Calculations on trigonal CsY₂Te₃ (P3̄m1, #164) with PBE yield a cell volume per atom of 36.0 Å^3/atom.
With HSE06, we obtain for tetragonal NaLiS (P4/nmm, #129) a calculated VBM–CBM gap of 4.21 eV.
With r²SCAN, we obtain for tetragonal BaSc₄Au₃Pb (P4/nmm, #129) a crystal density of 8.34 g/cm^3, an energy relative to the most stable decomposition products of 12 meV per atom, an E_coh per atom of 4.26 eV/atom and a N(EF) of 0.53 per eV per atom.
With HSE06, we obtain for orthorhombic ordered CdTe₀.₇₅S₀.₂₅ (Pmm2, #25) a calculated VBM–CBM gap of 1.35 eV.
Calculations on the (011) surface of orthorhombic SiSeS (I2₁2₁2₁, #24) (alternative termination) with r2SCAN+rVV10 yield an E_surf of 0.89 J/m².
In experiments on TaS2 (P63/mmc), the density is 6.86 g/cm³ (hexagonal). Calculations on 2H-TaS₂ (P6₃/mmc, #194) with rev-vdW-DF2 yield a crystal density of 7.10 g/cm^3 and a N(EF) of 0.79 per eV per atom.
With HSE06, we obtain for hexagonal CeSbH (P6₃/mmc, #194) a calculated VBM–CBM gap of 0.69 eV.
Calculations on Pd₃Au/Pd(111) (ε = −2%) with RPBE yield a lowest exchange energy Eex with the second layer of 0.35 eV and an OH scaling-relation residual of 0.21 eV.